Simulation summary

Compound  System  Theory  Remark  Result
(101) surface of α-cristobalite SiO₂ with 4.9 Q³ silanols per nm²  reaction O-H* + SiH3Me → O-SiH2Me* + H2 (first ligand exchange), A_cell = 1.63 nm²  RPBE//r2SCAN+rVV10  not checked against measurements  binding energy of the reactant to the surface (negative if bound) 0.11 eV; reaction energy after byproduct desorption, relative to the separated reactants -0.55 eV; final-state energy with the by-product desorbed, referenced to the isolated reactants (best site found) -0.67 eV; energy of the adsorbed products relative to the separated reactants, prior to desorption -0.50 eV; energy change on desorption of the product molecule (adsorbed → gas) -0.05 eV
Ge(001) surface with a 2×1 surface unit cell and H termination  reaction Si(SiH3)4(g) + H* → Si(SiH3)3* + SiH4(g) (exchange with a surface group; the two bonds swap partners) at a surface Ge atom, in-plane supercell area 2.56 nm²  RPBE//r2SCAN+rVV10  not checked against measurements  E_ads of the unreacted molecule (negative = bound) 0.47 eV; net reaction energy including product desorption, from separated reactants to separated products 0.16 eV
H-terminated Si(100)-(2×1), one H per dimer atom  etch step (*Si)2SiCl2 + Cl2(g) → (*Si)SiCl3 + *SiCl (Cl2 breaking the Si-Si back bond; once the site has reacted with 1 HCl), 1.18 nm² slab cell  RPBE//r2SCAN+rVV10  not checked against measurements  adsorption energy E_ads prior to reaction, with negative values for exothermic adsorption 0.14 eV
hydroxylated α-Al2O3(0001), with 15.3 bridging OH per nm²  reaction O-H* + SiHMe3 → O-SiMe3* + H2 (first ligand exchange), 1.37 nm² cell  HSE06-D3(BJ)//r2SCAN+rVV10  not checked against measurements  binding energy of the reactant to the surface (negative if bound) -0.58 eV; reaction energy after byproduct desorption, relative to the separated reactants 0.45 eV; final-state energy with the by-product desorbed, referenced to the isolated reactants (best site found) -0.97 eV; energy of the adsorbed products relative to the separated reactants, prior to desorption 0.36 eV; energy change on desorption of the product molecule (adsorbed → gas) 0.10 eV
β-Si₃N₄(101̄0) terminated with 4.5 NH₂ and 4.5 NH groups per nm²  reaction N-H* + WF6 → N-WF5* + HF (first ligand exchange), A_cell = 1.32 nm²  HSE06-D3(BJ)//r2SCAN+rVV10  not checked against measurements; includes a rearrangement of the surface; other bonds change too  binding energy of the reactant to the surface (negative if bound) -1.24 eV